Simulation summary

| Formula | Space group | System | Theory | Strain along the (001) plane normal [%] |
|---|---|---|---|---|
| chalcopyrite magnesium silicon arsenide | - | -1.5% biaxial strain parallel to (001) | HSE | 2.060 |
| tetragonal O6 Sc1 Ta1 Zr1 | P4_2nm | +1.2% biaxial strain parallel to (001) | HSE | -0.710 |
| tetragonal Er1 Fe2 Si2 | I4/mmm | -2% biaxial strain parallel to (001) | GGA-PBEsol | 1.668 |
| tetragonal lithium oxide (Li2O) | P4_2/mnm | +3% biaxial strain parallel to (001) | GGA-PBEsol | -1.115 |
| tetragonal Co1 Mo1 | P4/mmm | -2% biaxial strain parallel to (001) | r²SCAN | 1.690 |
| tetragonal Hf4 Si4 Ta1 W3 | I-42m | -2.25% biaxial strain parallel to (001) | GGA-PBEsol | 1.198 |
| tetragonal C2 Cr2 Sr1 | I4/mmm | +1% biaxial strain parallel to (001) | r²SCAN | -0.681 |
| MgHg4Se4Te | I-4m2 | +3.6% biaxial strain in the (001) plane | r²SCAN | -5.771 |
| tetragonal Sn2 Y1 Zn1 | P4/nmm | +0.5% biaxial strain parallel to (001) | r²SCAN | -0.484 |
| tetragonal ditantalum silicide (Ta2Si) | I4/mcm | -1.5% biaxial strain parallel to (001) | r²SCAN | 1.561 |
| tetragonal Cd1 Mg1 Se2 | P-4m2 | -1.2% biaxial strain parallel to (001) | r²SCAN | 1.712 |
| AgInAt4 | I-4 | -1.6% biaxial strain in the (001) plane | r²SCAN | 1.825 |
| tetragonal Ga1 Hf1 Ir2 | I4/mmm | -0.8% biaxial strain parallel to (001) | r²SCAN | 0.824 |
| tetragonal Br5 Cs4 Tl1 | I4 | +0.5% biaxial strain parallel to (001) | r²SCAN | -0.137 |
| tetragonal Ca1 La1 Ru2 Sn2 | P4mm | +1.5% biaxial strain parallel to (001) | r²SCAN | -0.927 |
| tetragonal Ag1 In1 Se4 Zn2 | I-42m | -3% biaxial strain parallel to (001) | HSE | 3.715 |
| tetragonal Al2 Ga1 P3 | I-4m2 | +2% biaxial strain parallel to (001) | r²SCAN | -1.901 |
| GaAs | P42/mnm | +3.6% biaxial strain in the (001) plane | HSE | -1.607 |
| chalcopyrite CuTlTe2 | - | -1% biaxial strain parallel to (001) | r²SCAN | 1.219 |
| tetragonal Pd2 Ta5 | I4/mmm | +0.8% biaxial strain parallel to (001) | r²SCAN | -0.951 |
| InAlSb2 | P-4m2 | -1% biaxial strain in the (001) plane | r²SCAN | 0.987 |
| tetragonal Cr1 F5 Rb2 | P4/mmm | +1.5% biaxial strain parallel to (001) | HSE | -0.311 |
| TaVTi4Ga2 | I4/mmm | -1% biaxial strain in the (001) plane | r²SCAN | 1.582 |
| tetragonal In2 N4 Sc1 Y1 | I-4m2 | +4.5% biaxial strain parallel to (001) | r²SCAN | -3.269 |